Computed values

crystal  case  functional  distance from Si to O (the 6 nearest O) [Å]  stretching force constant between Si and O (the 6 nearest O) [eV/Å²]  distance from Si to Ga (the 2 nearest Ga) [Å]  stretching force constant between Si and Ga (the 2 nearest Ga) [eV/Å²]
alpha-Ga₂O₃  interstitial silicon atom (Siᵢ), net charge +4 e  r2SCAN meta-GGA  1.79  6.0  2.43  10.4